Simulation summary

Task: estimate the r2SCAN meta-GGA result for Sc6NpO12 (R-3, #148) (remark: the magnetic order is undecided).
Answer: net magnetic moment 0.1 μB per atom

Q: What does r2SCAN+rVV10 give for CdHCl3 (P2_1, #4)?
A: The net magnetic moment is 0.0 μB per atom.

Task: estimate the r2SCAN+rVV10 result for Y3GaTe2 (Immm, #71).
Answer: net magnetic moment 0.0 μB per atom

Q: What does r2SCAN+rVV10 give for CuGa31Sb8As24 (R3m)?
A: The net magnetic moment is 0.0 μB per atom.

Q: What does r2SCAN meta-GGA give for In3GaN4 (Cm, #8)?
A: The net magnetic moment is 0.0 μB per atom.

Q: What does r2SCAN+rVV10 give for In7AlAs8 (F-43m, #216)?
A: The net magnetic moment is 0.0 μB per atom.

Task: estimate the r2SCAN meta-GGA result for Ag16Cd8IrSi7O32 (P1, #1).
Answer: net magnetic moment 0.0 μB per atom

Task: estimate the r2SCAN meta-GGA result for Zr2Tc3Si4 (C2/c) (remark: the magnetic order is undecided).
Answer: net magnetic moment 0.0 μB per atom

Task: estimate the r2SCAN+rVV10 result for TaCd7Sn8Sb8As8 (P1).
Answer: net magnetic moment 0.0 μB per atom

Q: What does r2SCAN meta-GGA give for SnSi23 (Pm-3n)?
A: The net magnetic moment is 0.0 μB per atom.

Task: estimate the HSEsol result for Cu4Hg8Ga3RhS16 (C2, #5).
Answer: net magnetic moment 0.1 μB per atom

Q: What does r2SCAN meta-GGA give for Ta6AlSb (Pm-3, #200)?
A: The net magnetic moment is 0.0 μB per atom.

Q: What does HSE06+D3 give for Zn3TeSe2 (Cc, #9)?
A: The net magnetic moment is 0.0 μB per atom.

Task: estimate the HSE06 hybrid DFT result for Nd3GaO6 (Cmc2_1, #36) (remark: 4f moments left out).
Answer: net magnetic moment 0.0 μB per atom

Task: estimate the r2SCAN0 result for Y8Sc7MoO24 (P-1) (remark: the magnetic order is undecided).
Answer: net magnetic moment 0.0 μB per atom

Task: estimate the r2SCAN+rVV10 result for Y4BiSe2 (Cmcm, #63).
Answer: net magnetic moment 0.0 μB per atom